Computed values

At the MACE-MPA-0 (machine-learned potential) level, the (11-20) surface of CaYSeS (space group R3m) (7.9 Å film) shows a surface energy per unit area of 0.78 J m-2. At the HSE06 hybrid DFT level, AgCdGaTeSe2 (space group Cc) shows a calculated band gap of 0.61 eV.